With DFT (r2SCAN), we obtain for the (010) surface of Ti3Ru in Cmcm (4.4 Å film) a vacuum work function of 4.2 eV. Calculations on Zr3RuZn2(10-10) surface in P-3m1 (15.9 Å film) with SCAN+rVV10 yield a vacuum work function of 3.9 eV. Calculations on PdNiGe(10-10) surface in P-62m (16.1 Å film) with DFT-PBEsol yield a vacuum work function of 4.7 eV. Calculations on Hf2Zn(100) surface in I4/mmm (6.4 Å film) with r2SCAN+SOC yield a vacuum work function of 4.0 eV.